Computed values

Within r2SCAN+rVV10 and r2SCAN, Ga7AlSb8 (F-43m) is found to have an elastic stiffness constant C11 of 88.5 GPa, an elastic stiffness constant C12 of 40.2 GPa and an elastic stiffness constant C44 of 43.7 GPa.
Within DFT-r2SCAN, tetragonal CuInSiS4 (I-4) is found to have an elastic stiffness constant C16 of -1.5 GPa.
Within r2SCAN and HSE06, Na3Eu(CO3)3 (Ama2) is found to have an elastic stiffness constant C11 of 134 GPa, an elastic stiffness constant C12 of 34.0 GPa, an elastic stiffness constant C13 of 42.5 GPa, an elastic stiffness constant C22 of 121 GPa, an elastic stiffness constant C23 of 40.5 GPa and an elastic stiffness constant C33 of 72.2 GPa.
Within DFT-r2SCAN, trigonal SrTiTeO6 (P312) is found to have an elastic stiffness constant C11 of 232 GPa, an elastic stiffness constant C12 of 114 GPa, an elastic stiffness constant C13 of 55.0 GPa, an elastic stiffness constant C33 of 111 GPa, an elastic stiffness constant C44 of 41.5 GPa and an elastic stiffness constant C15 of -18.4 GPa.